ScTi4Rh5 (space group P4/mmm), (110) surface, 8.4 Å film by DFT-r2SCAN → density of states within about 0.2 eV of the Fermi level 0.655 states/eV per atom